DFT results

CdAs2 (space group #14), (001)-oriented surface, 4.1 Å film by HSEsol -> theoretical smallest direct gap 1.244 eV
CdSnPSb (space group #1), Pb substituting for Sn, 1 in 10 by PET-OMat-S (machine-learned potential) -> substitution energy 0.6 eV
InAl3N3P (space group #6), neutral vacancy on the Al sublattice (site 1 of 3), 32-atom cell by r2SCAN -> net spin moment of the cell 1 μB, largest spin moment on one atom 0.598 μB
FrLiZnPo2 (space group #119), S substituting for Po, 1 in 10 by PBEsol -> substitution energy -0.9 eV